Crystal  Space group  System  Functional  Remark  Result
Bi3O4F  P2/c  electrons  HSE06 with spin–orbit coupling  -  Seebeck coefficient at 900 K (doping 1e+18 per cm³) -620 μV/K; Seebeck coefficient at 900 K (doping 1e+19 per cm³) -424 μV/K; Seebeck coefficient at 900 K (doping 1e+20 per cm³) -241 μV/K; Seebeck coefficient at 900 K (doping 1e+21 per cm³) -111 μV/K
Rb₃HSe₂O₈  C2/c, monoclinic  n-type carriers  r2SCAN with spin–orbit coupling  -  Seebeck coefficient at 900 K (doping 1e+18 per cm³) -565 μV/K; Seebeck coefficient at 900 K (doping 1e+19 per cm³) -368 μV/K; Seebeck coefficient at 900 K (doping 1e+20 per cm³) -180 μV/K
HoP₅ (holmium phosphide)  P2₁/m, monoclinic  n-type carriers  r2SCAN with spin–orbit coupling  The undoped crystal's own electrons and holes change the coefficient by 10 μV/K or more up to 10¹⁹ per cm³ at 600 K and up to 10¹⁹ at 900 K, and the second set's often at heavier doping and lower temperature too. Those values hang on the gap, and on giving electrons and holes the same relaxation time. r2SCAN usually makes a gap too narrow. In the DFT code and without spin-orbit coupling, HSE06 gives these bands a gap of 0.67 eV  Seebeck coefficient at 900 K (doping 1e+18 per cm³) -119 μV/K; Seebeck coefficient at 900 K (doping 1e+19 per cm³) -186 μV/K; Seebeck coefficient at 900 K (doping 1e+20 per cm³) -182 μV/K; Seebeck coefficient at 900 K (doping 1e+21 per cm³) -63 μV/K
Ag₂CdSnSe₃S  Cm, monoclinic  free holes  r2SCAN with spin–orbit coupling  The undoped crystal's own electrons and holes change the coefficient by 10 μV/K or more up to 10¹⁹ per cm³ at 600 K and up to 10²⁰ at 900 K, and the second set's often at heavier doping and lower temperature too. Those values, of which some even have their sign reversed, hang on the gap, and on giving electrons and holes the same relaxation time. r2SCAN usually makes a gap too narrow. HSE06 gives these bands a gap of 0.81 eV  Seebeck coefficient at 900 K (doping 1e+18 per cm³) -102 μV/K; Seebeck coefficient at 900 K (doping 1e+19 per cm³) 53 μV/K; Seebeck coefficient at 900 K (doping 1e+20 per cm³) 312 μV/K; Seebeck coefficient at 900 K (doping 1e+21 per cm³) 164 μV/K